{"formula": "Mg4AsBr3Cl2", "sg": "P31m", "xc": "DFT-r2SCAN", "calculated widest band gap in the vicinity of the Fermi level [eV]": 2.655, "calculated electronic gap between occupied and empty levels [eV]": 2.655}
{"formula": "BN", "sg": "P-6m2", "case": "O-for-N substitution (ON) (site 1 of 2), 1/18 substitution", "xc": "rev-vdW-DF2", "total magnetization of the cell [μB]": 0.999, "largest single-site spin moment (m_max) [μB]": 0.072}